Relaxed structures from a DFT study of the reaction RuCp2 → C10H9Ru* + H* (dissociative adsorption) on bare Ir(111)

They can include metastable forms and reference structures, such as a clean host or a free molecule. Learned potentials proposed many of the starting structures, and made any amorphous part.

A slab (C10H10Ir64Ru), relaxed in r2SCAN+rVV10 with the first 32 atoms held:
85
Lattice="10.8437 0 0 -5.4218 9.3909 0 0 0 27.5" pbc="T T F"
Ir 0 1.565 6
Ir 2.711 1.565 6
Ir 5.422 1.565 6
Ir 8.133 1.565 6
Ir -1.355 3.913 6
Ir 1.355 3.913 6
Ir 4.066 3.913 6
Ir 6.777 3.913 6
Ir -2.711 6.261 6
Ir 0 6.261 6
Ir 2.711 6.261 6
Ir 5.422 6.261 6
Ir -4.066 8.608 6
Ir -1.355 8.608 6
Ir 1.355 8.608 6
Ir 4.066 8.608 6
Ir 1.355 0.783 8.213
Ir 4.066 0.783 8.213
Ir 6.777 0.783 8.213
Ir 9.488 0.783 8.213
Ir 0 3.13 8.213
Ir 2.711 3.13 8.213
Ir 5.422 3.13 8.213
Ir 8.133 3.13 8.213
Ir -1.356 5.478 8.213
Ir 1.355 5.478 8.213
Ir 4.066 5.478 8.213
Ir 6.777 5.478 8.213
Ir -2.711 7.826 8.213
Ir 0 7.826 8.213
Ir 2.711 7.826 8.213
Ir 5.422 7.826 8.213
Ir 2.707 0.001 10.387
Ir 5.419 0.002 10.391
Ir 8.131 0.002 10.391
Ir 10.842 0 10.388
Ir 1.353 2.349 10.396
Ir 4.064 2.348 10.391
Ir 6.775 2.349 10.393
Ir 9.486 2.349 10.391
Ir 0 4.698 10.399
Ir 2.707 4.696 10.397
Ir 5.421 4.698 10.39
Ir 8.13 4.697 10.391
Ir -1.359 7.045 10.395
Ir 1.352 7.043 10.397
Ir 4.064 7.045 10.394
Ir 6.774 7.046 10.387
Ir -0.002 1.561 12.569
Ir 2.715 1.561 12.567
Ir 5.422 1.564 12.571
Ir 8.134 1.564 12.572
Ir -1.366 3.907 12.563
Ir 1.358 3.906 12.579
Ir 4.077 3.907 12.563
Ir 6.778 3.914 12.57
Ir -2.714 6.261 12.568
Ir -0.006 6.267 12.575
Ir 2.718 6.265 12.57
Ir 5.424 6.26 12.569
Ir -4.066 8.608 12.569
Ir -1.357 8.612 12.568
Ir 1.356 8.618 12.565
Ir 4.068 8.61 12.57
H 1.738 3.142 15.499
H -0.748 4.21 15.472
C 1.498 4.195 15.504
C 0.18 4.762 15.522
H 3.518 5.172 15.589
C 2.443 5.273 15.579
C 0.312 6.189 15.551
C 1.711 6.503 15.606
H -0.5 6.901 15.577
H 2.135 7.496 15.638
Ru 1.191 5.318 17.362
H 1.548 2.986 19.079
C 1.364 4.049 19.123
H -0.872 4.179 19.088
C 0.083 4.68 19.126
H 3.429 4.914 19.192
C 2.361 5.07 19.181
C 0.288 6.092 19.188
C 1.695 6.334 19.222
H -0.484 6.845 19.201
H 2.172 7.3 19.269

A slab (C10H10Ir64Ru), relaxed in r2SCAN+rVV10 with the first 32 atoms held:
85
Lattice="10.8437 0 0 -5.4218 9.3909 0 0 0 27.5" pbc="T T F"
Ir 0 1.565 6
Ir 2.711 1.565 6
Ir 5.422 1.565 6
Ir 8.133 1.565 6
Ir -1.355 3.913 6
Ir 1.355 3.913 6
Ir 4.066 3.913 6
Ir 6.777 3.913 6
Ir -2.711 6.261 6
Ir 0 6.261 6
Ir 2.711 6.261 6
Ir 5.422 6.261 6
Ir -4.066 8.608 6
Ir -1.355 8.608 6
Ir 1.355 8.608 6
Ir 4.066 8.608 6
Ir 1.355 0.783 8.213
Ir 4.066 0.783 8.213
Ir 6.777 0.783 8.213
Ir 9.488 0.783 8.213
Ir 0 3.13 8.213
Ir 2.711 3.13 8.213
Ir 5.422 3.13 8.213
Ir 8.133 3.13 8.213
Ir -1.356 5.478 8.213
Ir 1.355 5.478 8.213
Ir 4.066 5.478 8.213
Ir 6.777 5.478 8.213
Ir -2.711 7.826 8.213
Ir 0 7.826 8.213
Ir 2.711 7.826 8.213
Ir 5.422 7.826 8.213
Ir 2.709 0.002 10.394
Ir 5.419 0.002 10.392
Ir 8.13 0.002 10.392
Ir 10.841 0.002 10.394
Ir 4.064 2.348 10.394
Ir 9.486 2.348 10.394
Ir 1.352 2.35 10.397
Ir 6.774 2.35 10.389
Ir -0.001 4.697 10.395
Ir 2.707 4.697 10.395
Ir 5.42 4.698 10.388
Ir 8.129 4.698 10.389
Ir -1.359 7.045 10.389
Ir 1.353 7.045 10.392
Ir 4.065 7.045 10.389
Ir 6.775 7.043 10.388
Ir -0.004 1.558 12.574
Ir 2.719 1.56 12.569
Ir 5.426 1.564 12.569
Ir 8.129 1.563 12.568
Ir -1.363 3.916 12.563
Ir 1.358 3.92 12.58
Ir 4.075 3.916 12.563
Ir 6.778 3.913 12.569
Ir -2.71 6.26 12.569
Ir 0 6.266 12.568
Ir 2.714 6.266 12.568
Ir 5.423 6.26 12.569
Ir -4.065 8.6 12.565
Ir -1.352 8.605 12.569
Ir 1.356 8.608 12.572
Ir 4.064 8.604 12.569
C 0.164 3.048 15.527
H -0.789 3.556 15.48
C 1.454 3.675 15.496
H 1.644 4.738 15.491
H 2.242 0.407 15.642
H -0.417 0.88 15.593
C 1.773 1.379 15.607
C 0.361 1.629 15.562
C 2.448 2.641 15.573
H 3.517 2.791 15.576
Ru 1.213 2.544 17.362
C 0.09 3.113 19.142
H -0.891 3.563 19.117
C 1.336 3.811 19.13
H 1.461 4.882 19.086
H 2.317 0.607 19.243
H -0.36 0.92 19.207
C 1.789 1.547 19.209
C 0.371 1.713 19.191
C 2.386 2.845 19.17
H 3.444 3.058 19.171

A slab (C10H10Ir64Ru), relaxed in r2SCAN+rVV10 with the first 32 atoms held:
85
Lattice="10.8437 0 0 -5.4218 9.3909 0 0 0 27.5" pbc="T T F"
Ir 0 1.565 6
Ir 2.711 1.565 6
Ir 5.422 1.565 6
Ir 8.133 1.565 6
Ir -1.355 3.913 6
Ir 1.355 3.913 6
Ir 4.066 3.913 6
Ir 6.777 3.913 6
Ir -2.711 6.261 6
Ir 0 6.261 6
Ir 2.711 6.261 6
Ir 5.422 6.261 6
Ir -4.066 8.608 6
Ir -1.355 8.608 6
Ir 1.355 8.608 6
Ir 4.066 8.608 6
Ir 1.355 0.783 8.213
Ir 4.066 0.783 8.213
Ir 6.777 0.783 8.213
Ir 9.488 0.783 8.213
Ir 0 3.13 8.213
Ir 2.711 3.13 8.213
Ir 5.422 3.13 8.213
Ir 8.133 3.13 8.213
Ir -1.356 5.478 8.213
Ir 1.355 5.478 8.213
Ir 4.066 5.478 8.213
Ir 6.777 5.478 8.213
Ir -2.711 7.826 8.213
Ir 0 7.826 8.213
Ir 2.711 7.826 8.213
Ir 5.422 7.826 8.213
Ir 0.003 0.008 10.391
Ir 2.708 0.016 10.407
Ir 5.413 0.004 10.39
Ir 8.129 0.002 10.389
Ir 4.05 2.345 10.406
Ir -1.352 2.351 10.389
Ir 1.362 2.35 10.418
Ir 6.77 2.35 10.391
Ir -2.709 4.698 10.39
Ir 0 4.692 10.395
Ir 2.703 4.689 10.394
Ir 5.412 4.692 10.395
Ir -4.067 7.05 10.391
Ir -1.362 7.05 10.392
Ir 1.351 7.042 10.387
Ir 4.064 7.042 10.389
Ir -0.031 1.554 12.557
Ir 5.439 1.56 12.561
Ir 8.13 1.567 12.569
Ir -1.364 3.913 12.569
Ir 1.354 3.919 12.639
Ir 4.084 3.929 12.564
Ir 6.781 3.915 12.57
Ir -2.711 6.258 12.569
Ir -0.004 6.27 12.563
Ir 2.711 6.271 12.557
Ir 5.424 6.26 12.57
Ir -4.076 8.593 12.563
Ir -1.346 8.597 12.567
Ir 1.359 8.608 12.567
Ir 4.064 8.603 12.569
Ir 2.717 1.56 12.713
H 1.469 3.702 14.348
C 2.661 1.626 14.707
H 0.563 0.996 15.221
H 0.095 5.459 15.164
H 2.702 6.14 15.218
H 4.691 2.384 15.266
C 1.538 1.315 15.566
C 3.716 2.045 15.586
C 0.78 5.263 15.979
C 2.168 5.62 16.004
Ru 2.028 3.402 16.14
C 1.95 1.39 16.925
C 3.303 1.855 16.938
C 0.467 4.579 17.179
C 2.713 5.169 17.233
H -0.498 4.178 17.448
H 3.737 5.284 17.552
H 1.347 1.148 17.788
H 3.907 2.033 17.815
C 1.664 4.514 17.958
H 1.763 4.043 18.925

A slab (C10H10Ir64Ru), relaxed in r2SCAN+rVV10 with the first 32 atoms held:
85
Lattice="10.8437 0 0 -5.4218 9.3909 0 0 0 27.5" pbc="T T F"
Ir 0 1.565 6
Ir 2.711 1.565 6
Ir 5.422 1.565 6
Ir 8.133 1.565 6
Ir -1.356 3.913 6
Ir 1.356 3.913 6
Ir 4.066 3.913 6
Ir 6.777 3.913 6
Ir -2.711 6.261 6
Ir 0 6.261 6
Ir 2.711 6.261 6
Ir 5.422 6.261 6
Ir -4.066 8.608 6
Ir -1.356 8.608 6
Ir 1.356 8.608 6
Ir 4.066 8.608 6
Ir 1.356 0.783 8.214
Ir 4.066 0.783 8.214
Ir 6.777 0.783 8.214
Ir 9.488 0.783 8.214
Ir 0 3.13 8.214
Ir 2.711 3.13 8.214
Ir 5.422 3.13 8.214
Ir 8.133 3.13 8.214
Ir -1.356 5.478 8.214
Ir 1.356 5.478 8.214
Ir 4.066 5.478 8.214
Ir 6.777 5.478 8.214
Ir -2.711 7.826 8.214
Ir 0 7.826 8.214
Ir 2.711 7.826 8.214
Ir 5.422 7.826 8.214
Ir 2.71 0.002 10.398
Ir 5.419 0 10.396
Ir 8.131 0.002 10.389
Ir 10.842 0.001 10.394
Ir 1.354 2.349 10.395
Ir 4.062 2.349 10.396
Ir 6.775 2.35 10.389
Ir 9.483 2.35 10.388
Ir -0.003 4.696 10.388
Ir 2.708 4.697 10.393
Ir 5.42 4.697 10.39
Ir 8.13 4.695 10.388
Ir -1.357 7.045 10.396
Ir 1.353 7.045 10.393
Ir 4.064 7.045 10.393
Ir 6.774 7.045 10.394
Ir -0.007 1.569 12.564
Ir 2.709 1.572 12.578
Ir 5.43 1.569 12.564
Ir 8.133 1.565 12.57
Ir -1.355 3.913 12.569
Ir 1.354 3.917 12.568
Ir 4.068 3.918 12.569
Ir 6.778 3.913 12.57
Ir -2.711 6.252 12.565
Ir 0.004 6.256 12.568
Ir 2.712 6.26 12.572
Ir 5.42 6.258 12.57
Ir -4.073 8.605 12.571
Ir -1.349 8.603 12.578
Ir 1.361 8.606 12.569
Ir 4.064 8.607 12.569
C 3.863 0.707 15.531
C 2.53 1.237 15.534
H 4.775 1.284 15.486
H 2.262 2.283 15.545
H -0.82 7.976 15.543
C -1.651 8.666 15.531
C 1.616 0.132 15.589
H 0.539 0.203 15.609
H -3.437 7.309 15.606
C -3.04 8.313 15.59
Ru 2.878 0.084 17.365
C 3.974 0.715 19.14
H 4.91 1.249 19.112
H 2.452 2.358 19.14
C 1.71 0.247 19.194
H 0.638 0.366 19.211
C 2.672 1.302 19.159
H -3.447 7.413 19.222
H -0.808 7.96 19.156
C -3.003 8.396 19.2
C -1.605 8.686 19.167

A slab (C10H10Ir64Ru), relaxed in r2SCAN+rVV10 with the first 32 atoms held:
85
Lattice="10.8437 0 0 -5.4218 9.3909 0 0 0 27.5" pbc="T T F"
Ir 0 1.565 6
Ir 2.711 1.565 6
Ir 5.422 1.565 6
Ir 8.133 1.565 6
Ir -1.355 3.913 6
Ir 1.355 3.913 6
Ir 4.066 3.913 6
Ir 6.777 3.913 6
Ir -2.711 6.261 6
Ir 0 6.261 6
Ir 2.711 6.261 6
Ir 5.422 6.261 6
Ir -4.066 8.608 6
Ir -1.355 8.608 6
Ir 1.355 8.608 6
Ir 4.066 8.608 6
Ir 1.355 0.783 8.213
Ir 4.066 0.783 8.213
Ir 6.777 0.783 8.213
Ir 9.488 0.783 8.213
Ir 0 3.13 8.213
Ir 2.711 3.13 8.213
Ir 5.422 3.13 8.213
Ir 8.133 3.13 8.213
Ir -1.356 5.478 8.213
Ir 1.355 5.478 8.213
Ir 4.066 5.478 8.213
Ir 6.777 5.478 8.213
Ir -2.711 7.826 8.213
Ir 0 7.826 8.213
Ir 2.711 7.826 8.213
Ir 5.422 7.826 8.213
Ir 0.001 0.003 10.379
Ir 2.707 0.018 10.401
Ir 5.417 0.006 10.388
Ir 8.132 0.005 10.388
Ir 1.358 2.342 10.441
Ir 4.052 2.347 10.403
Ir 6.777 2.349 10.394
Ir -1.341 2.352 10.408
Ir -2.706 4.697 10.389
Ir 0.001 4.687 10.41
Ir 2.696 4.688 10.406
Ir 5.409 4.694 10.396
Ir 1.353 7.043 10.388
Ir 4.062 7.045 10.393
Ir -4.068 7.053 10.388
Ir -1.357 7.05 10.39
Ir -0.027 1.57 12.636
Ir 5.445 1.567 12.562
Ir 8.114 1.556 12.574
Ir -1.354 3.909 12.593
Ir 4.085 3.939 12.566
Ir 6.774 3.922 12.557
Ir -2.716 6.274 12.556
Ir -0.008 6.301 12.567
Ir 2.721 6.283 12.565
Ir 5.429 6.27 12.571
Ir -4.081 8.608 12.558
Ir -1.351 8.604 12.563
Ir 1.36 8.611 12.569
Ir 4.067 8.617 12.567
Ir 2.732 1.553 12.678
Ir 1.342 3.953 12.664
H 1.225 4.123 14.397
C 2.71 1.86 14.613
Ru -0.118 3.076 14.847
H 8.101 4.627 14.947
H 4.727 2.633 15.103
H 0.95 0.714 15.267
C 3.747 2.319 15.441
C 1.523 1.62 15.47
C -2.001 4.122 15.549
H 8.062 2.026 15.644
C 8.802 2.752 15.949
H -0.541 5.751 15.985
C -0.851 4.727 16.129
C 2.015 1.819 16.824
C 3.315 2.271 16.789
C -0.933 2.519 16.8
C -0.194 3.747 16.926
H -0.7 1.576 17.268
H 0.696 3.908 17.511
H 3.921 2.523 17.649
H 1.465 1.594 17.727

A slab (C10H10Ir64Ru), relaxed in r2SCAN+rVV10 with the first 32 atoms held:
85
Lattice="10.8437 0 0 -5.4218 9.3909 0 0 0 27.5" pbc="T T F"
Ir 0 1.565 6
Ir 2.711 1.565 6
Ir 5.422 1.565 6
Ir 8.133 1.565 6
Ir -1.356 3.913 6
Ir 1.356 3.913 6
Ir 4.066 3.913 6
Ir 6.777 3.913 6
Ir -2.711 6.261 6
Ir 0 6.261 6
Ir 2.711 6.261 6
Ir 5.422 6.261 6
Ir -4.066 8.608 6
Ir -1.356 8.608 6
Ir 1.356 8.608 6
Ir 4.066 8.608 6
Ir 1.356 0.783 8.214
Ir 4.066 0.783 8.214
Ir 6.777 0.783 8.214
Ir 9.488 0.783 8.214
Ir 0 3.13 8.214
Ir 2.711 3.13 8.214
Ir 5.422 3.13 8.214
Ir 8.133 3.13 8.214
Ir -1.356 5.478 8.214
Ir 1.356 5.478 8.214
Ir 4.066 5.478 8.214
Ir 6.777 5.478 8.214
Ir -2.711 7.826 8.214
Ir 0 7.826 8.214
Ir 2.711 7.826 8.214
Ir 5.422 7.826 8.214
Ir 2.695 0.007 10.42
Ir 5.415 0.004 10.382
Ir 8.134 0 10.387
Ir -1.355 2.347 10.383
Ir 1.362 2.344 10.396
Ir 4.052 2.343 10.398
Ir 6.765 2.35 10.378
Ir 0.003 4.69 10.388
Ir 2.708 4.691 10.394
Ir 5.41 4.7 10.402
Ir 8.122 4.703 10.385
Ir -1.36 7.046 10.384
Ir 1.353 7.043 10.381
Ir 4.065 7.047 10.389
Ir -4.067 7.059 10.409
Ir -5.411 9.387 10.406
Ir -0.064 1.589 12.532
Ir -1.3 8.573 12.541
Ir 5.442 1.556 12.562
Ir 8.118 1.57 12.562
Ir -1.369 3.918 12.566
Ir 1.326 3.939 12.593
Ir 4.08 3.913 12.587
Ir 6.782 3.901 12.563
Ir -2.698 6.247 12.566
Ir 0.005 6.249 12.563
Ir 2.701 6.275 12.564
Ir 5.421 6.268 12.56
Ir 1.366 8.607 12.567
Ir 4.049 8.609 12.57
Ir 2.711 1.511 12.695
Ir -4.068 8.589 12.769
H 2.725 3.147 13.624
C 2.063 0.461 14.396
H 5.108 5.714 14.643
H 0.11 1.479 14.964
H -1.515 8.683 15.029
C 1.012 0.967 15.289
C -2.416 9.21 15.324
C 5.407 6.265 15.535
Ru -4.32 8.227 15.803
H 3.621 7.549 15.904
H 7.413 5.386 15.957
C 4.592 7.202 16.225
C 6.614 6.048 16.253
C 1.402 0.815 16.638
C 2.641 0.103 16.659
C 6.532 6.834 17.441
C 5.284 7.547 17.423
H 0.851 1.159 17.5
H -2.229 9.205 17.542
H -3.567 6.881 18.222
H 4.929 8.22 18.189
